- orthorhombic Ru$_{2}$Ir$_{3}$Ag$_{3}$ in Pmm2: SevenNet-l3i5 (machine-learned potential) ΔH$_{f}$ 0.42 eV atom⁻¹
- SrWF6 in C2/m: r2SCAN (remark: doubtful: it includes the strain energy of another functional's geometry) ΔH$_{f}$ -3.06 eV atom⁻¹